Calculated properties

Compound & Case & Functional & Remark & Effect of spin-orbit interaction on the optical effective mass m*$_{opt}$ (pure host, rigid bands, equal hole count) [%] \\
\hline
SiGe (F-43m) with V on 3.12% of the Ge sites (7.3×10²⁰ cm⁻³) & ordered alloy, periodic array of neutral dopants, at the undoped r2SCAN lattice & DFT (r2SCAN) & the same calculation in HSE06 missed its lab check & 8 \\
InP (F-43m) with Ca on 3.12% of the In sites (6.1×10²⁰ cm⁻³) & periodic array of neutral dopants, at the undoped r2SCAN+rVV10 lattice & DFT (r2SCAN) & the same calculation in HSE06 missed its lab check & 7 \\
F-43m AlSb host with zinc incorporated at 3.12% of the aluminum lattice positions (5.4×10²⁰ cm⁻³) & periodic doping with neutral atoms, cell held at the pristine r2SCAN+rVV10 size and shape & DFT (r2SCAN) & the same calculation in HSE06 missed its lab check & 23 \\
F-43m AlSb host with zinc incorporated at 1.56% of the aluminum lattice positions (2.7×10²⁰ cm⁻³) & periodic doping with neutral atoms, cell held at the pristine r2SCAN+rVV10 size and shape & DFT (r2SCAN) & the same calculation in HSE06 missed its lab check & 19 \\